{"formula": "ordered SrZr₀.₅Ti₀.₅O₃", "sg": "No. 123", "xc": "TM", "calculated Eg (direct) [eV]": 2.254}
{"formula": "Ag2NiAu", "sg": "P4/mmm", "case": "at 4.5 GPa", "xc": "DFT (PBEsol)", "mean Fermi velocity ⟨vF⟩ [10⁵ m/s]": 4.810}